{"compound": "a-InGaZnO₄ (cooling rate 270 K/ps)", "system": "O atom (bonded to 1 Ga and 2 Zn; 3.65 Å from the defect) at interstitial H (charge +1; as a hydroxyl; nearest metals Zn at 2.3 Å, In at 2.5 Å, Zn at 2.8 Å, In at 2.9 Å and Zn at 3.1 Å)", "method": "HSE06 on r2SCAN geometries", "remark": "such values missed their lab check; a learned potential made the glass", "¹⁷O NMR quadrupolar coupling parameter C_Q [MHz]": 5.05}